According to r2SCAN+rVV10, triclinic ordered Li₂CdSnSe₀.₅S₃.₅ (space group #1) has a volume per atom of 23.5 Å³ per atom.
At the r2SCAN level, RbGaSe2 (space group C2/c) shows a shear modulus G of 14 GPa and a Young's modulus of 35 GPa.
At the r2SCAN level, Bi2CrSiO8 (space group P21/m) shows a bulk elastic modulus of 44 GPa.
According to r2SCAN, monoclinic NaLi₂NbSi₄O₁₂ (space group #4) has a mean specific surface energy of the Wulff polyhedron of 0.29 J/m^2 and a fractional area of the dominant set of symmetry-equivalent faces on the Wulff polyhedron of 84 %.
At the r2SCAN level, Zr2GeSiSe2 (space group P-4m2) shows a bulk elastic modulus of 109 GPa.
According to r2SCAN, In2Ta3S6 (space group P-62m) has a crystallographic density D_x of 6.86 g/cm^3, a ΔE vs. competing phases of 10 meV/atom, an atomization energy per atom of 5.28 eV per atom and a DOS(E_F) of 0.24 per eV per atom.
At the r2SCAN level, trigonal Li₈Ti₁₈N₂₇ (space group #162) shows an E_form of -1.56 eV per atom.
At the r2SCAN level, the (111) facet of tetragonal Re₃TcGa₂Al₂Si₄ (space group #99) (remark: may be polar) shows an E_surf of 2.36 J/m^2.
According to r2SCAN, tetragonal LaUS₂ (space group #129) has a crystallographic density D_x of 7.68 g/cm^3, an atomization energy per atom of 5.89 eV per atom and a DOS(E_F) of 0.60 per eV per atom.
According to r2SCAN, the (010) facet of orthorhombic ordered MnCoNiSn₀.₅Ge₀.₅ (space group #47) has an E_surf of 1.70 J/m^2.
According to r2SCAN+rVV10, the (0001) facet of hexagonal ZrTe₂ (space group #186) has an E_surf of 0.16 J/m^2.
According to r2SCAN, monoclinic BiAs₃O₆ (space group #7) has a fractional area of the dominant set of symmetry-equivalent faces on the Wulff polyhedron of 80 %.
According to HSEsol, monoclinic Ca₂La₂NiO₆(O₂) (space group #14) has a net spin moment of 0.00 μB/atom.
At the HSE06 level, monoclinic Lu₁₂Zr₁₁PO₄₁N (space group #8) shows a theoretical band gap of 4.54 eV.
At the r2SCAN level, trigonal Al₃SbTe₆ (space group #163) shows a bulk elastic modulus of 10 GPa.
According to r2SCAN, NiPt5 (space group Cmmm) has a maximum on-site magnetic moment of 1.23 μ_B, a volume magnetization μ_0M of 0.29 T, an unsigned degree of spin polarisation at E_F of 14 % and a magnetic energy difference ΔE = E_other − E_FM (lowest-energy other order) of 6 meV per magnetic atom.
At the r2SCAN level, the H interstitial in tetragonal MgHfN₂ (space group #141) shows a change in total magnetization of the cell upon insertion of one H atom of 0.00 μ_B.
According to HSE06, orthorhombic CuZnGeO₄ (space group #74) (remark: the magnetic order is undecided) has a net spin moment of 0.14 μB/atom.
According to r2SCAN, the (102) surface of Hf3Au4Sn4 (space group I-42m) has an E_surf of 1.38 J/m^2.
According to r2SCAN, monoclinic ordered ZrGe₀.₁₂₅Si₀.₈₇₅ (space group #11) has an E_form of -0.97 eV per atom.
According to r2SCAN, the (101̄0) facet of trigonal Ba₃Si₆O₉N₄ (space group #143) has an E_surf of 1.36 J/m^2.
According to r2SCAN+U, monoclinic PbCo₇F₁₆ (space group #5) (remark: the magnetic order is undecided) has a maximum on-site magnetic moment of 2.69 μ_B, a volume magnetization μ_0M of 0.13 T and a magnetic energy difference ΔE = E_other − E_FM (lowest-energy other order) of -13 meV per magnetic atom.
At the r2SCAN level, the (11-20) surface of Pd4PtCu4Zn (space group R3m) shows a H₂ adsorption energy ΔE_ads in the molecular state from r2SCAN of -0.34 eV.
At the r2SCAN level, tetragonal Ni₅AlP (space group #123) shows a shear modulus G of 99 GPa and a Young's modulus of 254 GPa.